DFT results

HSE06 on r²SCAN geometries gives an In atom (bonded to 5 O; 2.74 Å from the defect) at interstitial H (charge +1; as a hydroxyl; nearest metals Zn at 2.5 Å, In at 2.7 Å, Ga at 3.2 Å, Ga at 3.4 Å and Zn at 3.5 Å) in amorphous InGaZnO4 of low density (5.24 g/cm³) (remark: such values missed their lab check, which had only other elements; a learned potential made the glass) a ¹¹⁵In nuclear quadrupole coupling constant (C_Q) of 308 MHz.